chd adsorbed on Ir(111) precovered with 3.1 acac per nm², 1.61 nm² cell, acac: acetylacetonate, chd: 1,3-cyclohexadiene by RPBE//rev-vdW-DF2 (remark: the same calculation in rev-vdW-DF2 missed its lab check on clean surfaces; the layer has a lower arrangement that the search missed; the search may have missed a lower arrangement of the layer; the clean surface's cell may differ in width; it binds differently on the clean surface) => ΔΔE_ads vs. clean surface (positive = weaker binding) 1.18 eV
wurtzite-structure ZnO(0001), hydroxylated, with a bridging OH density of 5.6 nm⁻², reaction O-H* + O-ZnCl* → (O)2Zn* + HCl (later ligand exchange; following O-H* + ZnCl2 → O-ZnCl* + HCl; the grafted Zn is bonded to one O and one OH of the surface), slab area 1.08 nm² per cell by r2SCAN+rVV10 (remark: the polar slab has an unscreened field) => Δμ$_⊥$ per cell after the step vs. the surface before it (positive outward, any gas product removed) -0.11 e Å